{"compound": "NaLiTeF6", "space_group": "#149", "method": "WC", "remark": "doubtful: the cell and its end members may not have kept one structure", "energy of mixing from Li2TeF6 and Na2TeF6 in the P312 structure [meV/atom]": 27.31}